Computed values

According to DFT (PBE), Zr2Ir7Te in I4/mmm has a net magnetic moment of 0.0 μB/atom.
According to DFT (r2SCAN), MnIr3C in Pm-3m has a net magnetic moment of 0.0 μB/atom.
According to DFT (PBE), TlTaF6 in R-3m has a net magnetic moment of 0.0 μB/atom.
According to DFT (PBE), Co2Zn2GaAl3 in C2/m has a net magnetic moment of 0.0 μB/atom.
According to r²SCAN+rVV10, Li2ZnSiS4 in Pmn21 has a net magnetic moment of 0.0 μB/atom.
According to r²SCAN+U, LuCoO3 in P-3m1 (remark: the magnetic order is undecided) has a net magnetic moment of 0.0 μB/atom.
According to DFT (r2SCAN), Na(NH3)BH4 in Cc has a net magnetic moment of 0.0 μB/atom.
At the hybrid DFT (HSE06) level, RbBaYF6 in P-6 shows a net magnetic moment of 0.0 μB/atom.
According to DFT (r2SCAN), EuB2O4 in C2/c (remark: the magnetic order is undecided) has a net magnetic moment of 1.0 μB/atom.
According to r²SCAN+U+rVV10, GaWCl8 in Cmcm (remark: the magnetic order is undecided) has a net magnetic moment of 0.1 μB/atom.
At the DFT (r2SCAN) level, LaMoC2 in P63/mmc shows a net magnetic moment of 0.0 μB/atom.
According to DFT (PBE), CsSrI3 in Cmcm has a net magnetic moment of 0.0 μB/atom.
According to hybrid DFT (HSE06), Ag2SnTe3 in Imm2 has a net magnetic moment of 0.0 μB/atom.
At the DFT (PBEsol) level, CuFeO(PO4) in C2/c shows a net magnetic moment of 0.0 μB/atom.
According to r²SCAN+U, Ac2NiFeO6 in Fm-3m has a net magnetic moment of 0.6 μB/atom.
At the r²SCAN+rVV10 level, Y2CuCoO6 in R-3 shows a net magnetic moment of 0.2 μB/atom.
At the r²SCAN+rVV10 level, Li2CrSe2Br in R-3m (remark: the magnetic order is undecided) shows a net magnetic moment of 0.5 μB/atom.
According to DFT (PBE), Ho3NiPt2Sn3 in P-62m (remark: 4f moments left out) has a net magnetic moment of 0.0 μB/atom.
At the DFT (r2SCAN) level, alpha-USi2 shows a net magnetic moment of 0.0 μB/atom.
According to DFT (PBE), Hf3Ge2O10 in P-1 has a net magnetic moment of 0.0 μB/atom.
At the DFT (r2SCAN) level, EuCoGa5 in P4/mmm shows a net magnetic moment of 0.0 μB/atom.
According to r²SCAN+rVV10, InPBr in P-3m1 has a net magnetic moment of 0.0 μB/atom.
According to DFT (r2SCAN), RePtAl3 in P3m1 has a net magnetic moment of 0.0 μB/atom.
At the r²SCAN+rVV10 level, cotunnite-type PbF2 shows a net magnetic moment of 0.0 μB/atom.
According to r²SCAN+rVV10, PbHfSe3 in P21/m has a net magnetic moment of 0.0 μB/atom.
At the vdW-DF3-opt2 level, RaPtO3 in P63mc shows a net magnetic moment of 0.0 μB/atom.
At the DFT (PBE) level, Ti7Mo2Al5 in R-3m shows a net magnetic moment of 0.0 μB/atom.
According to DFT (r2SCAN), CsBi2O5F in I41md has a net magnetic moment of 0.0 μB/atom.
At the DFT (r2SCAN) level, Ni2As in Cmc21 shows a net magnetic moment of 0.0 μB/atom.
At the DFT (r2SCAN) level, MgMnSi in P4/nmm shows a net magnetic moment of 0.0 μB/atom.
At the DFT (r2SCAN) level, Sr2(BH4)3Cl in Cmcm shows a net magnetic moment of 0.0 μB/atom.
At the PBE+D3 level, monoclinic Ag2CO3 shows a net magnetic moment of 0.0 μB/atom.